[rVV10] hexagonal Sn2GeSi3C6 (P-62m, #189) (remark: doubtful: the cell and its end members may not have kept one structure): mixing enthalpy with respect to P-6m2 GeSiC2 and P-6m2 SnSiC2 = -26.12 meV per atom